First-principles data

formula; space group; method; imaginary part of the interband dielectric function at 3 eV; imaginary part of the interband dielectric function at 5 eV
Cr2Rh3; I4/mmm; r2SCAN; 25; 6.0